First-principles data

Task: estimate the HSE06 result for O_i near the a-ZrO₂/a-Al₂O₃ interface (3.2 Å from interface 2 in a-ZrO₂, bonded to 2 O for q = +2 and to 3 Zr for q = -2) (remark: one site in one model).
Answer: total spin magnetic moment (q = +1) 1 μ_B, length of the shortest bond formed by the O atom, with O, in the +1 charge state 1.280 Å, atomic charge of O in the intrinsic atomic orbital basis, charge state +1 -0.18 e and Hirshfeld spin moment of the O atom carrying the most spin, charge state +1 0.48 μ_B

Task: estimate the HSE06+D3(BJ) result for substitutional W on the Hf site near the interface of amorphous HfO₂ on monolayer WSe₂ (at a depth of 3.4 Å in amorphous HfO₂ from interface 1, 6-fold coordinated by O) (remark: one site in one model).
Answer: total spin magnetic moment (q = +2) 0.00 μ_B, W–O bond length, the shortest bond of the W atom, in charge state +2 1.791 Å and atomic charge of W in the intrinsic atomic orbital basis, charge state +2 2.01 e

Task: estimate the HSE06 result for the In-for-Al substitution in the near-interface region of an a-Al₂O₃/bixbyite In₂O₃(001) stack (at a depth of 0.9 Å in amorphous Al₂O₃ from interface 1, 4-fold coordinated by O) (remark: one site in one model).
Answer: total spin magnetic moment (q = 0) 0.00 μ_B, In–O bond length, the shortest bond of the In atom, in charge state 0 2.001 Å and atomic charge of In in the intrinsic atomic orbital basis, charge state 0 1.27 e

Q: What does HSE06 give for C on Si's site with added H near the interface of nitrided SiO2 on the polar faces of 4H-SiC (depth 3.2 Å into 4H-SiC measured from interface 1, the (0001) Si face of 4H-SiC facing nitrided SiO₂) (remark: one site in one model; the passivant doesn't stay bonded at the defect)?
A: The total spin magnetic moment (q = 0) is 1 μ_B and the Hirshfeld spin moment of the C atom carrying the most spin, charge state 0 is 0.48 μ_B.

Task: estimate the HSE06 result for an Al vacancy near the pseudomorphic Al₀.₂₅Ga₀.₇₅N/GaN(0001) interface (3.5-Å depth in Al₀.₂₅Ga₀.₇₅N relative to interface 2, where Al₀.₂₅Ga₀.₇₅N meets the (000-1) N-face of GaN, 4 bonds to N) (remark: one site in one model; the defect moves or rebonds away from this site).
Answer: total spin magnetic moment (q = +4) 1 μ_B, shortest N-N distance across the vacancy in charge state +4 1.26 Å and Hirshfeld spin moment of the N atom carrying the most spin, charge state +4 0.76 μ_B

Q: What does HSE06 give for interstitial O near the interface of HfO2/SiO2 on Si(110) (3.3 Å into the Si from interface 1, the upper (110) face of Si against SiO2, bonded to 2 Si at charge 0) (remark: one site in one model)?
A: The total spin magnetic moment (q = 0) is 0.00 μ_B, the O–Si bond length, the shortest bond of the O atom, in charge state 0 is 1.629 Å and the atomic charge of O in the intrinsic atomic orbital basis, charge state 0 is -0.91 e.

Task: estimate the rev-vdW-DF2 on r²SCAN+rVV10 geometries result for one H atom on free-standing monolayer h-BN with a single-ring six-atom nanopore (at the landing position).
Answer: net magnetic moment 1 μ_B

Task: estimate the HSE06 result for interstitial O near the interface of amorphous Hf0.5Zr0.5O2 on amorphous SiO2 (5.8 Å into the amorphous Hf0.5Zr0.5O2 from interface 2, bonded to 2 O at charge +2, bonded to 1 Hf + 2 Zr at charge -2) (remark: one site in one model; its depth differs with its charge).
Answer: total spin magnetic moment (q = -1) 1 μ_B, O–Zr bond length, the shortest bond of the O atom, in charge state -1 2.105 Å, atomic charge of O in the intrinsic atomic orbital basis, charge state -1 -0.62 e and Hirshfeld spin moment of the O atom carrying the most spin, charge state -1 0.50 μ_B

Task: estimate the r2SCAN result for interstitial Ti in Si-rich a-SiN:H (13 at.% H) (charge state +1, ground-state site in each structural model, averaged over models) (remark: the glass is a bond-switching model).
Answer: total spin magnetic moment 1 μ_B

Q: What does HSE06 give for Pt on Si's site with added H near the interface of Si4O5N2 on Si(001) (3.4 Å into the Si from interface 1) (remark: one site in one model)?
A: The total spin magnetic moment (q = 0) is 1 μ_B and the Hirshfeld spin moment of the Pt atom carrying the most spin, charge state 0 is 0.23 μ_B.

Q: What does HSE06 give for near-interfacial V_O defect containing 2 added F atoms, a-La₂O₃ on a-HfO₂ (distance from interface 1 into the amorphous HfO₂: 0.5 Å) (remark: one site in one model)?
A: The total spin magnetic moment (q = 0) is 0.00 μ_B.

Q: What does HSE06 give for Se substituted for the threefold-coordinated N of a dangling bond backed by three Ga, near the interface of Si₃N₄ with the polar faces of GaN (N-face GaN(000-1)/Si₃N₄, interface no. 2, 1.1 Å on the GaN side) (remark: one site in one model; the defect moves or rebonds away from this site; its depth differs with its charge)?
A: The total spin magnetic moment (q = +2) is 0.00 μ_B, the Se–N bond length, the shortest bond of the Se atom, in charge state +2 is 1.846 Å and the atomic charge of Se in the intrinsic atomic orbital basis, charge state +2 is 0.32 e.

Task: estimate the rev-vdW-DF2 on r²SCAN+rVV10 geometries result for single Se atom on free-standing 1H-WS₂ (monolayer), two S vacancies, one per face, at the shortest possible distance (activated complex for permeation) (remark: bonds of the sheet break open).
Answer: net magnetic moment 2 μ_B

Task: estimate the HSE06 result for H at an O vacancy near the interface of SiO₂ with relaxed Si₀.₂₅Ge₀.₇₅(001) (distance from interface 1 into the amorphous SiO₂: 0.0 Å) (remark: one site in one model).
Answer: total spin magnetic moment (q = +1) 0.00 μ_B, H–Si bond length, the shortest bond of the H atom, in charge state +1 1.633 Å and atomic charge of H in the intrinsic atomic orbital basis, charge state +1 -0.21 e

Q: What does HSE06 give for interstitial H near the interface of ZrO2/SiO2 on Si(001) (1.0 Å into the amorphous ZrO2 from interface 3, the second interface of SiO2 with ZrO2, bonded to 1 O at charge +1, bonded to 2 Zr at charge -1) (remark: one site in one model; the H stays a proton, with its electrons on the stack's own atoms)?
A: The total spin magnetic moment (q = 0) is 1 μ_B, the H–O bond length, the shortest bond of the H atom, in charge state 0 is 0.980 Å, the atomic charge of H in the intrinsic atomic orbital basis, charge state 0 is 0.38 e and the Hirshfeld spin moment of the Zr atom carrying the most spin, charge state 0 is 0.69 μ_B.

Q: What does rev-vdW-DF2 on r²SCAN+rVV10 geometries give for single B atom on free-standing 1H-WS₂ (monolayer), two S vacancies, one per face, at the shortest possible distance (activated complex for permeation) (remark: bonds of the sheet break open)?
A: The net magnetic moment is 1 μ_B.